First-principles data

Calculations on Sn₃SrNb₂O₉ [No. 164] with BLYP yield a calculated smallest direct gap of 2.303 eV. With PBE, we obtain for ZrSi₅Ge₆ [No. 5] a calculated smallest direct gap of 0.462 eV.